First-principles data

crystal & space group & functional & remark & theoretical band gap [eV] \\
\hline
La16TcO16Se3S8 & Cm & r²SCAN & - & 1.24 \\
CuAs & P63/mmc & r²SCAN & - & 0.00 \\
trigonal Ti$_{8}$CrLa$_{7}$Sb$_{8}$O$_{48}$ & P312 & r2SCANh & - & 3.66 \\
K2SnO3 & Pnma & HSE06 & - & 3.93 \\
GaSbO4 & Cmmm & r²SCAN & - & 1.85 \\
Rb2Sn2(NH3) & P21/c & an optimally tuned hybrid with spin-orbit coupling & - & 2.13 \\
hexagonal C$_{6}$O$_{3}$N$_{6}$ & P6$_{3}$/m & evGW0 & - & 5.44 \\
rhombohedral AlCdAsS & R3m & DD-r2SCANH with spin-orbit coupling & - & 2.41 \\
tetragonal VGaO$_{4}$ & I$\bar{4}$ & an optimally tuned hybrid with spin-orbit coupling & - & 6.21 \\
rhombohedral SnZrO$_{3}$ & R$\bar{3}$ & G0W0 with spin-orbit coupling & - & 3.66 \\
tetragonal ZnHgCa$_{2}$S$_{4}$ & I$\bar{4}$2m & HSE06 & - & 2.53 \\
tetragonal Cd$_{7}$Be$_{8}$MgGe$_{16}$P$_{32}$ & I$\bar{4}$ & r2SCANh & - & 1.80 \\
InAlTe2 & I4/mcm & HSE06 & - & 0.30 \\
monoclinic WHg$_{2}$O$_{4}$ & C2/c & DD-r2SCANH with spin-orbit coupling & - & 3.23 \\
tetragonal ZrGeO$_{4}$ & I4$_{1}$/a & PBE0 & - & 6.59 \\
cubic BiPb$_{15}$Te$_{16}$ & Im$\bar{3}$m & HSEsol & - & 0.00 \\
Na2Mn2C12O12·2H2O & P21/c & HSE06 & - & 3.86 \\
orthorhombic Bi$_{2}$PdCa$_{3}$ & Pnma & r²SCAN & - & 0.32 \\
monoclinic Nb$_{2}$TiZnO$_{8}$ & C2/c & HSE06 & - & 4.59 \\
monoclinic Cd$_{3}$Se$_{2}$S & Cc & G0W0 with spin-orbit coupling & - & 1.81 \\
Tb₃₂CuPo₃₁ & Pm3̄m, No. 221 & r2SCAN+rVV10 & 4f levels left out & 0.00 \\
Ga16SnGe7S8 & I-4 & r2SCANh & - & 1.55 \\
triclinic Nb$_{24}$ScLa$_{7}$O$_{72}$ & P1 & HSE06 & - & 3.53 \\
OsSbSe & P21/c & HSE06 & - & 1.79 \\
orthorhombic Zn$_{2}$CdS$_{3}$ & C222$_{1}$ & DD-r2SCANH with spin-orbit coupling & - & 3.33 \\
orthorhombic BeCdSe$_{2}$ & Pna2$_{1}$ & G0W0 with spin-orbit coupling & - & 3.18 \\
monoclinic GdNa$_{3}$I$_{6}$ & P2$_{1}$/c & HSE06 & - & 3.94 \\
tetragonal GaCd$_{2}$CuTe$_{4}$ & I$\bar{4}$2m & HSE06 & - & 1.29 \\
triclinic BiYCaSrO$_{6}$ & P$\bar{1}$ & DD-r2SCANH with spin-orbit coupling & - & 4.81 \\
orthorhombic Ti$_{5}$CaO$_{11}$ & Pnma & HSE06 & - & 4.17 \\
MoTc2P12 & C2/c & HSE06 & - & 0.48 \\
tetragonal BeZn$_{7}$Cu$_{16}$Ge$_{8}$S$_{32}$ & P$\bar{4}$2m & r2SCANh & - & 1.54 \\